Computed values

| formula | space group | method | remark | result |
|---|---|---|---|---|
| MgFe₄O₅ (magnesium iron oxide) | P-1 | PBEsol+DMFT at 600 K, paramagnetic | - | largest instantaneous local magnetic moment along one axis from DMFT 3.87 μB; largest long-time local moment (z component, paramagnetic DMFT) 3.85 μB; DMFT band gap in the paramagnetic phase 2.5 eV |
| HoCr₂O₅ (holmium chromium oxide) | P-1 | PBEsol+DMFT at 600 K, paramagnetic | 4f moments left out; 4f levels left out | largest instantaneous local magnetic moment along one axis from DMFT 3.07 μB; largest long-time local moment (z component, paramagnetic DMFT) 2.90 μB; DMFT band gap in the paramagnetic phase 0.9 eV |
| V₂SiO₄ | Pmma | r2SCAN+DMFT at 600 K, paramagnetic | - | largest instantaneous local magnetic moment along one axis from DMFT 2.99 μB; largest long-time local moment (z component, paramagnetic DMFT) 2.93 μB; DMFT band gap in the paramagnetic phase 2.7 eV |
| NaCu₂ScF₈ (sodium copper scandium fluoride) | P4/mcc | r2SCAN+DMFT at 600 K, paramagnetic | - | largest instantaneous local magnetic moment along one axis from DMFT 0.97 μB; largest long-time local moment (z component, paramagnetic DMFT) 0.94 μB |
| Mg₂V₃S₅ (magnesium vanadium sulfide) | P-6m2 | PBEsol+DMFT at 600 K, paramagnetic | - | largest instantaneous local magnetic moment along one axis from DMFT 3.03 μB; largest long-time local moment (z component, paramagnetic DMFT) 2.89 μB; DMFT band gap in the paramagnetic phase 0.8 eV |
| NiFeGaO₄ (nickel iron gallium oxide) | Imma | PBEsol+DMFT at 600 K, paramagnetic | - | largest instantaneous local magnetic moment along one axis from DMFT 4.77 μB; largest long-time local moment (z component, paramagnetic DMFT) 4.75 μB; DMFT band gap in the paramagnetic phase 4.2 eV |